DFT results

With DFT-HSE06, we obtain for the (110) face of Zn2Ge3O8 (C2/m) (top layer O, then O and Zn, from the bulk band edges) an E_vac − E_VBM of 8.7 eV.